## rhombohedral Co3Ni (R-3m, rhombohedral), (11-20) slab, t_film = 3.7 Å
r2SCAN results
E_surf: 2.57 J/m^2

## MgHg2Zn2Te5 (Imm2), (100) surface, 8.9 Å film
HSE06 results
E_surf: 0.21 J/m^2

## SrLa2Ag (P4mm)
r2SCAN+D3(BJ)-ATM+SOC results
ΔHf: -0.08 eV per atom

## tetragonal Co3RuCu2Al6 (I4mm, tetragonal)
r2SCAN results
remark: doubtful
enthalpy of mixing ΔH_mix from the P4/mmm end members Ru2CuAl3 and Co2CuAl3: 7.256 meV atom⁻¹

## tetragonal Cs2SeF4Cl2 (I4/m, tetragonal), S substituting for Cl, 1/8 substitution
PBEsol results
net spin magnetisation per cell: 1 Bohr magnetons
max. atomic spin moment ms: 0.267 Bohr magnetons

## orthorhombic YNbN2O (Pmc21, orthorhombic)
MACE-MPA-0 (machine-learned potential) results
G_Hill: 46.55 GPa
modulus of elasticity (Hill average): 123.5 GPa
Poisson's ratio (Hill): 0.326
polycrystalline longitudinal sound velocity: 5.691 km/s
isotropic aggregate VS: 2.892 km/s
Debye temperature from elastic constants: 405.5 K

## monoclinic Bi2O2Se (C2/c, monoclinic), (001) slab, t_film = 11.5 Å
vdW-DF3-opt1 results
E_vac − E_VBM: 6.23 eV
experiment: Bi2O2Se (I4/mmm): ionisation energy 5.1 eV (n-type, valence band level)

## orthorhombic Ru2Si (Pnma, orthorhombic)
PBEsol results
mean atomic volume: 12.9 Å^3/atom

## monoclinic Ag2HgGeS3Te (Cm, monoclinic), (010) slab, t_film = 12.0 Å
HISS results
computed bandgap energy: 2.12 eV

## cubic Cu3PSe4 (P-43m, cubic)
r2SCAN results
density of states within about 0.4 eV of the Fermi energy: 0.346 states/eV per atom

## trigonal Sr3Bi2 (P-3m1, trigonal)
HSE06 results
computed bandgap energy: 0.64 eV

## monoclinic TaMo3Se7Te (Cm, monoclinic), neutral Mo monovacancy (next to 6 Se), pure-element reservoirs, 24-atom supercell
mBEEF results
remark: doubtful: it includes the strain energy of another functional's geometry
E_f: 3.99 eV